First-principles data

## ordered CdSn<sub>0.5</sub>Si<sub>0.5</sub>As<sub>2</sub> (space group I-4)
r2SCAN results
largest eigenvalue of κ<sub>lat</sub> (r2SCAN, phonon BTE, T = 300 K): 6.37 W m⁻¹ K⁻¹

## Nb<sub>3</sub>HfC<sub>4</sub> (space group Pm-3m)
the Boltzmann equation for a metal (on r2SCAN's electron-phonon coupling, with PBEsol's spin-orbit correction) results
r2SCAN electron mean free path at 300 K, including any spin-orbit correction: 3.7 nm
phonon contribution to the electrical resistivity at 300 K: 25.71 uOhm cm
r2SCAN resistivity of a square wire of width 8 nm at 300 K, including any spin-orbit correction: 32.7 uOhm cm
Drude momentum relaxation time of electrons at 300 K in r2SCAN, with any spin-orbit coupling correction included: 4.2 fs
r2SCAN electrical resistivity anisotropy ratio (max/min, including any SOC correction): 1.00
r2SCAN electron-phonon resistivity at 300 K in the lowest-resistivity direction, including any SOC correction: 25.71 uOhm cm